DFT results

Ga2YZn6 (space group P4/mmm) by r2SCAN → closest Ga–Ga contact distance 2.44 angstrom, closest Zn–Ga contact distance 2.52 angstrom, closest Zn–Zn contact distance 2.70 angstrom, closest Y–Ga contact distance 3.10 angstrom
O6SbScZn2 (space group R3) by r2SCAN → bulk modulus B 189 GPa
C7H4F2O2 (space group P21/c) by r2SCAN+rVV10 shifted to the HSE06 gap → n_∞ 1.74, ε_∞ 3.03, index of refraction n for 589 nm light 1.79, birefringence Δn at long wavelengths 0.307, optical birefringence at 589 nm 0.344, Abbe number (ν_d) 20
PdSr3Zn2 (space group Pnma) by r2SCAN → palladium 4d occupation number per atom 9.7, DOS-weighted average of E − E_F over occupied Pd 4d states -3.04 eV, zinc 3d occupation number per atom 10, DOS-weighted average of E − E_F over occupied Zn 3d states -7.37 eV